At the r2SCAN+rVV10 level, W(NtBu)2(NMe2)2 adsorbed on a free monolayer of MoS2 (coverage 0.72 per nm², intact) shows a minimum non-bonding separation of adsorbate H from surface S of 2.87 Å.